Computed values

DFT-PBEsol gives the (1 0 0) HfAgZn surface (No. 129) (7.8 Å slab) a work function of 3.9 eV.

DFT-HSE06 predicts that the (100) surface of Mg5Sb (Cmmm) (11.1 Å film) (remark: doubtful: it includes the strain energy of another functional's geometry) has a surface energy of 0.6 J/m².

PBEsol+D3 predicts that Cu2SnSeTe2 (No. 36) has a density of states within about 0.4 eV of the Fermi level of 0.302 states/eV per atom.

DFT-PBEsol predicts that a Pb atom occupying an In lattice site (Pb_In) (site 2 of 2) in CdIn2Se4 (No. 42) (1/8 substitution) (remark: doubtful: it relaxed to a cell whose proportions differ from the given one's by over 8%) has a substitution energy of 1.2 eV.

DFT-PBEsol predicts that a Mn atom occupying a Zn lattice site (Mn_Zn) in kesterite-type Cu2ZnGeTe4 (1/4 substitution) (remark: doubtful: the moment doesn't fit the electron count, so bands are partly filled on this k-mesh) has a theoretical gap between filled and empty levels of 0.000 eV.

DFT-r2SCAN gives the (0 0 1) AuAl8 surface (No. 139) (6.0 Å slab) (remark: doubtful) a density of states within about 0.2 eV of the Fermi level of 0.396 states/eV per atom.

DFT-PBEsol gives a Ta atom occupying a Ni lattice site (Ta_Ni) in wolframite-type NiMoO4 (1/4 substitution) (remark: not the ground state) a net spin moment of the cell of 3 μB and a largest spin moment on one atom of 1.201 μB.

DFT-r2SCAN gives the (0 0 1) Au5Ag6Sn surface (No. 71) (12.3 Å slab) a theoretical band gap of 0.0 eV.

DFT-HSE06 predicts that β-Mn3Al9Si (remark: doubtful: the moment doesn't fit the electron count, so bands are partly filled on this k-mesh) has a theoretical gap between filled and empty levels of 0.000 eV and a largest spin moment on one atom of 2.503 μB.

DFT-PBEsol gives a neutral Br-site vacancy (V_Br) in Rb2PdI2Br4 (No. 139) (36-atom supercell, referenced to the pure elements) a formation energy of 1.3 eV.

vdW-DF-cx+U predicts that a Zn atom occupying a Fe lattice site (Zn_Fe) in Sr2FeNbO6 (No. 225) (1/4 substitution) (remark: not the ground state; doubtful: the moment doesn't fit the electron count, so bands are partly filled on this k-mesh) has a net spin moment of the cell of 14.11 μB and a largest spin moment on one atom of 4.174 μB.

DFT-HSE06 predicts that the (11-20) Y2CS surface (No. 194) (7.3 Å slab) has an ionization potential of 3.6 eV.